Simulation summary

Compound & Symmetry & System & Functional & Remark & Result \\
\hline
α-cristobalite SiO2(101) with 4.9 single silanols per nm² & - & reaction B-O-H* + Sn(NMe2)4 → B-O-Sn(NMe2)3* + HNMe2 (next cycle's ligand exchange; following O-H* + BCl3 → O-BCl2* + HCl and then O-BCl2* + H2O → O-BCl(OH)* + HCl and then O-BCl(OH)* + H2O → O-B(OH)2* + HCl; the grafted B is bonded to one O of the surface), 1.63 nm² cell & r²SCAN+rVV10 & not checked against measurements & ΔE_ads of the pre-reaction complex (negative when bound) -1.56 eV; energy of reaction ΔEr (reactants and products both separated) -0.69 eV; reaction energy from separated reactants to separated products at the most favorable site found -1.13 eV; pre-desorption reaction energy E_rxn (vs. separated reactants) -2.28 eV; gaseous product desorption energy 1.59 eV \\
Ru & P63/mmc & free-standing 1.17 nm thick (10-10) film, 10 atomic layers, both faces Ru-terminated and cut 0.78 Å above the next layer, with 8.7 H atoms/nm² adsorbed in an ordered layer on the top face, 300 K, current along [0001] & r2SCAN meta-GGA & not checked against measurements; magnetic here, unlike the bulk, perhaps spuriously; functionals differ widely on its moments & G_ball/W 13.6 G₀/nm; Sharvin conductance per unit cross section GSh/A 0.898 ×10¹⁵ S/m²; area-normalized ballistic conductance relative to bulk 0.535; conductivity relative to bulk at the same constant relaxation time 0.306; proportion of the ballistic conductance G_bal in the spin channel with the higher transmission 51 %; ballistic conductance ratio G/G_clean (same crystallographic direction) 0.837 \\
Si & Fd-3m & Zn on Si's site at the 30° Shockley partial, Burgers vector 1/6⟨112⟩, line along ⟨110⟩, glide plane (111), core structure: glide set, with its core atoms paired along the line, one defect per 15.4 Å of line & r2SCAN meta-GGA & - & shortest interatomic distance from Zn in the bulk crystal (charge state -1) 2.34 Å; q_Löwdin(Zn), bulk, defect charge -1 1.25 e; m_Hirshfeld(Zn) in the bulk, q = -1 0.12 μ_B \\
AlNTi2 & P63/mmc & scandium diffusion by exchange with a vacancy, on Al's site, paired with a vacancy of Al & r2SCAN meta-GGA & - & local magnetic moment on Sc in the most stable configuration 0 μ_B; defect-induced volume change upon relaxation, lowest-energy state 6.9 Å^3; shortest Sc–Ti interatomic distance in the most stable configuration 2.87 Å; shortest Sc–Al interatomic distance in the most stable configuration 2.98 Å \\